## O-deficient, Mg-doped monoclinic Hf0.25Zr0.75O2 (P21/c), 3.12% of cation sites holding Mg and 1.56% of O sites empty for charge neutrality, stress-free, one quasi-random Zr24Hf7MgO63 cell
r2SCAN+rVV10 results
mean static permittivity (at fixed strain): 18.8
lowest principal static permittivity (at fixed strain): 15.6
middle principal static permittivity (at fixed strain): 19.7
highest principal static permittivity (at fixed strain): 21.2

## gaseous ScEt(NH2), name: amido(ethyl)scandium
ωB97M-V//ωB97X-D3(BJ) results
remark: not checked against measurements
adiabatic electron affinity: 0.69 eV